Calculations on the (110) face of ScPdAg (space group I4mm) (9.7 Å slab) with r2SCAN yield a computed band gap of 0.00 eV.

Calculations on the (11-20) face of K6AsBi (space group P-6m2) (14.9 Å slab) with WC (remark: doubtful: the gap is so narrow that the bands may be crossed or inverted) yield a computed band gap of 0.02 eV.